Simulation summary

| formula | symmetry | functional | remark | result |
|---|---|---|---|---|
| tetragonal In2AlNAs2 | I-4m2 | PBE | doubtful | elastic stiffness constant C44 42.29 GPa; Poisson's ratio (Voigt–Reuss–Hill average) 0.299; Vickers hardness (empirical model) 4.976 GPa; longitudinal sound velocity v_l (polycrystalline) 4.713 km s⁻¹; speed of sound (shear waves, polycrystal) 2.526 km s⁻¹; Debye temperature derived from elastic moduli 297.4 K |
| trigonal Pd4Au3Ag2In3 | P-3m1 | PET-OMat-S (machine-learned potential) | without LO-TO splitting | highest Γ-point phonon frequency 153 1/cm |